Computed values

Calculations on hexagonal AuAlS2 (space group #194) with r2SCAN yield a volume of 19.4 Å³/atom.

With rev-vdW-DF2, we obtain for trigonal BiInTe3 (space group #156) a volume of 36.6 Å³/atom.

Calculations on tetragonal CsSrAs (space group #129) (start: HSE06) with GW (G0W0@HSE06) yield a theoretical band gap of 2.31 eV.

With r²SCAN+rVV10, we obtain for orthorhombic Li9Ni2O4F5 (space group #71) a formation energy of -2.44 eV/atom.

With r2SCAN, we obtain for Cs6PtI (space group Fm-3m) a magnetic moment of 0.00 μB/atom.

With G0W0@r²SCAN, we obtain for tetragonal Sc2O2(SO4) (space group #121) a theoretical excess of the least direct gap over the band gap by G0W0, before the exciton of 0.43 eV.

With PBE, we obtain for orthorhombic HfF4 (space group #63) a density of 7.23 g/cm³, an energy above competing phases of 50 meV/atom and a cohesive energy of 5.88 eV/atom. In the lab, HfF4 (C2/c) shows a density of 7.1 g/cm³ and a cohesive energy of 5.97 eV per atom (heats of formation).

Calculations on CaCdBrF3 (space group R3m) with r2SCAN yield a magnetic moment of 0.00 μB/atom.

With r2SCAN, we obtain for monoclinic RuV2O6 (space group #14) a magnetic moment of 0.00 μB/atom.

With r2SCAN, we obtain for Li3Ga7 (space group R-3m) a shear modulus of 8 GPa and a Young's modulus of 22 GPa.

With r²SCAN+U, we obtain for orthorhombic RhVO4 (space group #63) a magnetic moment of 0.00 μB/atom.

Calculations on triclinic K2Pt5Cl12 (space group #2) with r²SCAN+rVV10 yield a magnetic moment of 0.00 μB/atom.